{"formula": "TiCu4", "sg": "I4/m", "xc": "EAM (force field)", "lowest optical phonon frequency at Γ (imaginary shown as negative) [cm-1]": 137.6}
{"formula": "InAl2P2As", "sg": "Cm", "xc": "HSE06 hybrid DFT", "remark": "doubtful", "average electron effective mass [m_0]": 0.33}
{"formula": "Mg3RhZn8", "sg": "R3m", "xc": "r2SCAN meta-GGA", "formation energy per atom [eV per atom]": -0.2}
{"formula": "(11-20) SrLaZn2Si2 surface", "sg": "P-3m1", "case": "8.4 Å film", "xc": "r2SCAN meta-GGA", "N(E) within ~0.2 eV of E_F [states/eV per atom]": 0.443}
{"formula": "(1 0 0) ordered Ca3Ga0.5Al0.5 surface", "sg": "I4/mmm", "case": "5.2 Å film", "xc": "vdW-DF3-opt1", "E_vac − E_F [eV]": 3.0}
{"formula": "(10-11) AlB2 surface", "sg": "P6/mmm", "case": "6.1 Å film", "xc": "r²SCAN+D3(BJ)-ATM", "N(E) within ~0.2 eV of E_F [states/eV per atom]": 0.271}
{"formula": "Mg2HgZn2Se5", "sg": "I-4m2", "xc": "PET-MAD-S 1.6 (machine-learned potential)", "remark": "without LO-TO splitting", "highest optical phonon frequency at Γ [cm-1]": 334}
{"formula": "CaZnIn4", "case": "(110) thin film, about 13 Å thick (on the ordered crystal's own axes), with Sr for the outermost Ca", "xc": "HISS", "E_vac − E_F [eV]": 3.4}
{"formula": "TiSn2PtS8", "sg": "P-3m1", "case": "Sb_S defect (site 2 of 4), 1 in 24", "xc": "r²SCAN+rVV10", "calculated highest occupied to lowest unoccupied eigenvalue gap [eV]": 0.000}
{"formula": "NbPd2", "sg": "Immm", "case": "In_Nb defect, 1 in 9", "xc": "HSE06 hybrid DFT", "remark": "doubtful: the cell isn't fully relaxed", "energy of substitution [eV]": 0.4}
{"formula": "SrTaNO2", "sg": "I4cm", "case": "S_N defect, 1 in 8", "xc": "r²SCAN+D3(BJ)-ATM", "energy of substitution [eV]": 0.4}
{"formula": "Hf2InC", "sg": "R3m", "case": "(11-20) surface, 9.8 Å film", "xc": "HSE12s", "calculated E_gap [eV]": 0.0, "lab value": "bulk Hf2InC (211 MAX phase, P63/mmc): band gap 0 eV (a metal, no gap)"}
{"formula": "Ti", "sg": "C2/m", "case": "Ta_Ti defect (site 1 of 2), 1 in 36", "xc": "r2SCAN meta-GGA", "energy of substitution [eV]": 0.2}
{"formula": "Sc5Sb4Se", "sg": "Immm", "case": "Sc_i (q = 0) defect, 30-atom cell, from the pure elements", "xc": "r2SCAN meta-GGA", "defect formation enthalpy ΔH_f [eV]": 3.0}
{"formula": "(1 1 0) Pt4NiAu surface", "sg": "P4/mmm", "case": "7.8 Å film", "xc": "r2SCAN meta-GGA", "specific surface energy [J/m²]": 2.0}
{"formula": "Ta2NbWCo8", "sg": "P3m1", "xc": "PBEsol+DMFT", "maximum dynamically screened moment of a d shell in the paramagnetic state [μB]": 0.391, "largest unscreened (instantaneous) d-shell local moment [μB]": 1.746}